Simulation summary

| compound | functional | remark | result |
|---|---|---|---|
| a-Y2O3-ZrO2-HfO2-Al2O3 (31.8 mol% HfO2, 18.5 mol% Y2O3 and 13.9 mol% Al2O3, balance ZrO2) | r2SCAN+rVV10 | a learned potential made the glass | density 6.029 g cm⁻³; Young's modulus E 129.300 GPa; ⟨CN_cation⟩ 6.077; average distance between bonded atoms 2.131 angstrom; ΔE_form -3.663 eV/atom |
| a-Te82Sb18 | a learned potential | - | density 6.057 g cm⁻³; atomic density 28.826 atoms/nm³; average coordination 3.025 |
| a-Hf0.6Ti0.4O2 | r2SCAN+rVV10 | a learned potential made the glass | density 7.339 g cm⁻³; Young's modulus E 137.531 GPa; ⟨CN_cation⟩ 6.110; average distance between bonded atoms 2.041 angstrom; ΔE_form -3.556 eV/atom |
| a-Al2O3-HfO2 (40 mol% HfO2, balance Al2O3) | r2SCAN+rVV10 | a learned potential made the glass | density 5.11 g cm⁻³ |
| amorphous Ni63Zr37 | DFT-r2SCAN | a learned potential made the glass | density 7.96 g cm⁻³ |
| a-Hf0.85Sc0.15O0.77N0.77 | r2SCAN+rVV10 | a learned potential made the glass | density 9.28 g cm⁻³ |
| a-In2O3-SnO2-ZnO-WO3 (28.2 mol% In2O3, 26.9 mol% ZnO and 7.7 mol% WO3, balance SnO2) | r2SCAN+rVV10 | a learned potential made the glass | density 6.664 g cm⁻³; Young's modulus E 99.674 GPa; ⟨CN_cation⟩ 5.395; average distance between bonded atoms 2.084 angstrom; ΔE_form -1.781 eV/atom |
| a-Si0.75B0.25O0.75N0.75 | r2SCAN+rVV10 | a learned potential made the glass | density 2.620 g cm⁻³; Young's modulus E 146.667 GPa; ⟨CN_cation⟩ 3.754; average distance between bonded atoms 1.640 angstrom; ΔE_form -1.837 eV/atom |